Computed values

Crystal & Case & Method & Remark & Result \\
\hline
elementary step CH$_3$CH$_2$I* → C$_2$H$_5$* + I* on F-covered Rh(111) with 9.9 preadsorbed F atoms per nm² & 1.01 nm² cell & harmonic transition-state theory on r2SCAN+rVV10//rev-vdW-DF2 & the same calculation in rev-vdW-DF2 missed its lab check on clean surfaces' barriers; the slab's lower magnetic state isn't used & decadic logarithm of the forward rate coefficient in s⁻¹ at 200 °C 8.7; decadic logarithm of the forward rate coefficient in s⁻¹ at 300 °C 9.5; decadic logarithm of the forward rate coefficient in s⁻¹ at 400 °C 10.0; log10 k$_b$ (s⁻¹ per site, unit coverages) at 300 °C 4.4 \\
reaction Ir(MeCp)* + H* → Ir* + MeCpH* on Ir(100) & MeCpH: 1-methylcyclopentadiene & harmonic transition-state theory on optB88-vdW//rev-vdW-DF2 & the same calculation in rev-vdW-DF2 missed its lab check on barriers; only an estimate, as no saddle converged & log10 of the forward rate constant in s⁻¹ at 200 °C, per site at unit coverages -9.3; log10 of the forward rate constant in s⁻¹ at 300 °C, per site at unit coverages -5.5; log10 of the forward rate constant in s⁻¹ at 400 °C, per site at unit coverages -2.9; log10 k$_b$ (s⁻¹ per site, unit coverages) at 300 °C 2.1 \\
dissociation of adsorbed CH$_3$OH to adsorbed CH$_3$ and OH on the Ru(0001) surface with C$_2$H$_5$ preadsorbed at a coverage of 5.9 nm⁻² & 1.02 nm² cell & harmonic transition-state theory on r2SCAN+rVV10//rev-vdW-DF2 & the same calculation in rev-vdW-DF2 missed its lab check on clean surfaces' barriers; the program warned about an electronic state; a lower path, on which other bonds change too, may exist & decadic logarithm of the forward rate coefficient in s⁻¹ at 200 °C -10.6; decadic logarithm of the forward rate coefficient in s⁻¹ at 300 °C -6.7; decadic logarithm of the forward rate coefficient in s⁻¹ at 400 °C -3.9; log10 k$_b$ (s⁻¹ per site, unit coverages) at 300 °C -7.8; log₁₀ of the reaction probability per gas-surface collision at 300 °C, without blocking by the layer -19.0 \\
elementary step CHCHCCH* → C$_2$H$_2$* + CHC* on HfN(100) with mixed Hf/N termination & - & harmonic transition-state theory on r2SCAN+rVV10//rev-vdW-DF2 & the same calculation in rev-vdW-DF2 missed its lab check on barriers & decadic logarithm of the forward rate coefficient in s⁻¹ at 200 °C -0.4; decadic logarithm of the forward rate coefficient in s⁻¹ at 300 °C 2.0; decadic logarithm of the forward rate coefficient in s⁻¹ at 400 °C 3.7; log10 k$_b$ (s⁻¹ per site, unit coverages) at 300 °C 6.0 \\
the reaction MoF6* → MoF5* + F* on Si-terminated tetragonal MoSi2(112) precovered with 6.5 Cl per nm² & 1.24 nm² cell & harmonic transition-state theory on r2SCAN+rVV10//rev-vdW-DF2 & the same calculation in rev-vdW-DF2 missed its lab check on clean surfaces' barriers; the surface itself rearranges; the layer rearranges into a higher form than its reference, and a lower one may exist; may include a further rebuilding of the surface; may be too fast, as any rise to the separated fragments isn't counted & decadic logarithm of the forward rate coefficient in s⁻¹ at 200 °C 10.0; decadic logarithm of the forward rate coefficient in s⁻¹ at 300 °C 10.4; decadic logarithm of the forward rate coefficient in s⁻¹ at 400 °C 10.7 \\
AlH$_2$I* → AlH$_2$* + I* on θ-CuAl$_2$(101) (Al/Cu-terminated) & - & harmonic transition-state theory on optB88-vdW//rev-vdW-DF2 & the same calculation in rev-vdW-DF2 missed its lab check on barriers; the saddle has no imaginary mode on a rigid slab & decadic logarithm of the forward rate coefficient in s⁻¹ at 200 °C 12.7; decadic logarithm of the forward rate coefficient in s⁻¹ at 300 °C 12.8; decadic logarithm of the forward rate coefficient in s⁻¹ at 400 °C 12.8; log10 k$_b$ (s⁻¹ per site, unit coverages) at 300 °C 11.1; log10 of the reactive sticking coefficient at 300 °C 0.0 \\
reaction HCl* + O* → OH* + Cl* on Al-terminated Ni$_2$Al$_3$(10$\bar{1}$1) & - & harmonic transition-state theory on r2SCAN+rVV10//rev-vdW-DF2 & the same calculation in rev-vdW-DF2 missed its lab check on barriers & log10 of the forward rate constant in s⁻¹ at 200 °C, per site at unit coverages 12.0; log10 of the forward rate constant in s⁻¹ at 300 °C, per site at unit coverages 11.9; log10 of the forward rate constant in s⁻¹ at 400 °C, per site at unit coverages 11.9; log10 k$_b$ (s⁻¹ per site, unit coverages) at 300 °C 0.2 \\
reaction TiI4* → TiI3* + I* on Al-terminated γ-TiAl(110) precovered with 8.8 H per nm² & 1.37 nm² cell & harmonic transition-state theory on RPBE//rev-vdW-DF2 & may be too fast, as any rise to the separated fragments isn't counted; DFT didn't follow the whole path & decadic logarithm of the forward rate coefficient in s⁻¹ at 200 °C 10.8; decadic logarithm of the forward rate coefficient in s⁻¹ at 300 °C 11.1; decadic logarithm of the forward rate coefficient in s⁻¹ at 400 °C 11.3; log₁₀ of the reaction probability per gas-surface collision at 300 °C, without blocking by the layer 0.0 \\
reaction Al(C$_2$H$_5$)F* → AlF* + C$_2$H$_5$* on Al-terminated D0₂₃-ZrAl$_3$(110) & - & harmonic transition-state theory on optB88-vdW//rev-vdW-DF2 & the same calculation in rev-vdW-DF2 missed its lab check on barriers & decadic logarithm of the forward rate coefficient in s⁻¹ at 200 °C 7.4; decadic logarithm of the forward rate coefficient in s⁻¹ at 300 °C 8.4; decadic logarithm of the forward rate coefficient in s⁻¹ at 400 °C 9.0; log10 k$_b$ (s⁻¹ per site, unit coverages) at 300 °C 12.4 \\
reaction Ni(CH2CHCH2)(Cp)* → Ni(Cp)* + CH2CHCH2* on Si-terminated NiSi2(111) precovered with 5.2 CH3 per nm² & 1.15 nm² cell & harmonic transition-state theory on r2SCAN+rVV10//rev-vdW-DF2 & the same calculation in rev-vdW-DF2 missed its lab check on clean surfaces' barriers; DFT didn't follow the whole path; may be too fast, as any rise to the separated fragments isn't counted & decadic logarithm of the forward rate coefficient in s⁻¹ at 200 °C 6.6; decadic logarithm of the forward rate coefficient in s⁻¹ at 300 °C 8.0; decadic logarithm of the forward rate coefficient in s⁻¹ at 400 °C 8.9; log₁₀ of the reaction probability per gas-surface collision at 300 °C, without blocking by the layer -3.7 \\
SiHCl$_3$* → SiHCl$_2$* + Cl* on Si-terminated C54-TiSi$_2$(111) (8.8 preadsorbed Si/nm²) & 1.36 nm² cell & harmonic transition-state theory on RPBE//rev-vdW-DF2 & the reactant is unbound in this method, so this means little & decadic logarithm of the forward rate coefficient in s⁻¹ at 200 °C 0.2; decadic logarithm of the forward rate coefficient in s⁻¹ at 300 °C 2.3; decadic logarithm of the forward rate coefficient in s⁻¹ at 400 °C 3.8 \\
the reaction MoOCl4* → MoOCl3* + Cl* on Mo(321) precovered with 7.2 Cl per nm² & 1.11 nm² cell & harmonic transition-state theory on r2SCAN+rVV10//rev-vdW-DF2 & the same calculation in rev-vdW-DF2 missed its lab check on clean surfaces' barriers; an adsorbed state may be short-lived; it may split as it lands; the saddle has no imaginary mode on a rigid slab; the layer rearranges into a higher form than its reference, and a lower one may exist; may be too fast, as any rise to the separated fragments isn't counted & decadic logarithm of the forward rate coefficient in s⁻¹ at 200 °C 12.5; decadic logarithm of the forward rate coefficient in s⁻¹ at 300 °C 12.7; decadic logarithm of the forward rate coefficient in s⁻¹ at 400 °C 12.8 \\
the reaction WBr5* → WBr4* + Br* on Si-terminated tetragonal WSi2(112) precovered with 5.6 I per nm² & 1.24 nm² cell & harmonic transition-state theory on rev-vdW-DF2 & this method missed its lab check on clean surfaces' barriers; the surface itself rearranges; the layer has a lower arrangement that the search missed; the layer rearranges into a higher form than its reference, and a lower one may exist; may include a further rebuilding of the surface; may be too fast, as any rise to the separated fragments isn't counted & decadic logarithm of the forward rate coefficient in s⁻¹ at 200 °C 7.4; decadic logarithm of the forward rate coefficient in s⁻¹ at 300 °C 8.3; decadic logarithm of the forward rate coefficient in s⁻¹ at 400 °C 8.9 \\
elementary step CCHCH$_2$CHCCHCHC* + O* → CCHCHCHCCHCHC* + OH* on Pt(111) & - & harmonic transition-state theory on RPBE//rev-vdW-DF2 & - & log10 of the forward rate constant in s⁻¹ at 200 °C, per site at unit coverages -0.7; log10 of the forward rate constant in s⁻¹ at 300 °C, per site at unit coverages 1.8; log10 of the forward rate constant in s⁻¹ at 400 °C, per site at unit coverages 3.5; log10 k$_b$ (s⁻¹ per site, unit coverages) at 300 °C 2.6 \\
the reaction HCl* → Cl* + H* on Si-terminated PtSi(011) (axes b < a < c) precovered with 10.1 F per nm² & 1.58 nm² cell & harmonic transition-state theory on rev-vdW-DF2 & this method missed its lab check on clean surfaces' barriers; the surface itself rearranges; the layer rearranges into a lower form than its reference; an adsorbed state may be short-lived; the layer has a lower arrangement that the search missed; the barrier may be far too high, as the path may not begin at the reactant's lowest pose; counts from the reactant's rearranged layer; the top may be too high, as its layer is in a higher form than the reactant's; may include a further rebuilding of the surface; the saddle is mainly another motion than the bond's breaking & decadic logarithm of the forward rate coefficient in s⁻¹ at 200 °C 5.3; decadic logarithm of the forward rate coefficient in s⁻¹ at 300 °C 6.3; decadic logarithm of the forward rate coefficient in s⁻¹ at 400 °C 7.0 \\
surface reaction SiH$_2$Cl$_2$* → SiH$_2$Cl* + Cl* over IrSi(011), Si-terminated, axes b < a < c, with a preadsorbed Si density of 7.6 per nm² & 1.57 nm² cell & harmonic transition-state theory on r2SCAN+rVV10//rev-vdW-DF2 & the same calculation in rev-vdW-DF2 missed its lab check on clean surfaces' barriers & decadic logarithm of the forward rate coefficient in s⁻¹ at 200 °C 6.9; decadic logarithm of the forward rate coefficient in s⁻¹ at 300 °C 7.8; decadic logarithm of the forward rate coefficient in s⁻¹ at 400 °C 8.4; log10 of the reactive sticking coefficient at 300 °C -4.3 \\